Simulation summary

a 2-atom Fe cluster on bare β-Si3N4(0001), lowest flat-lying form / r2SCAN+rVV10 (remark: the surface is metastable, as it has a lower form) / shortest Fe-Fe bond length in the cluster: 2.44 angstrom / shortest interatomic distance to N in the surface: 1.85 angstrom / sum of the Bader charges of the cluster atoms: 1.34 e / sum of the Hirshfeld spin moments of the cluster atoms: 6.5 μ_B / adhesion energy relative to the free cluster frozen in its supported geometry (positive = bound): 7.38 eV